When GeSi4C5 (P3m1) (+0.5% biaxial strain in the (0001) plane) is calculated with PET-MAD-S 1.6+D3(BJ) (machine-learned potential), the elastic strain energy is 0.922 meV per atom and the average in-plane stress (σxx + σyy)/2 (tensile > 0) is 2.756 GPa.
When tetragonal Hf2ZrTiO8 (P-42m, #111) (-1.5% biaxial strain in the (001) plane) is calculated with PBE, the calculated Eg^dir is 3.526 eV.
When hexagonal WO3 (P6/mmm, #191) is calculated with LDA (remark: doubtful: it includes the strain energy of another functional's geometry), the ΔE relative to P4/ncc is 40.83 meV per atom.
When monoclinic Ir8GeSi7 (Cm, #8) is calculated with MACE-MPA-0 (machine-learned potential), the volume is 14.6 Å³ per atom.